{"compound": "Mn₃Nb₂Ta(1 1 0) surface", "space_group": "P4/mmm, no. 123", "system": "6.4 Å film", "method": "r²SCAN", "DOS near EF (about ±0.2 eV) [states/eV per atom]": 0.746, "near-EF spin polarization [%]": -18.06, "largest single-site spin moment (m_max) [μB]": 3.095}
{"compound": "Li₂Cr₉Si₁₆", "space_group": "P1, no. 1", "system": "close pair", "method": "GGA-PBEsol", "remark": "doubtful: the moment doesn't fit the electron count, so bands are partly filled on this k-mesh", "computed E_gap (HOMO-LUMO) [eV]": 0.000}
{"compound": "Zn₃Mg₂O₅", "space_group": "C2, no. 5", "method": "SCAN+rVV10", "volume [A^3/atom]": 11.7}
{"compound": "Ni3Ti-type Pd₃Ti", "system": "point defect Pb_Ti (site 2 of 2), 1 in 12", "method": "HSE", "DOS near EF (about ±0.4 eV) [states/eV per atom]": 0.238}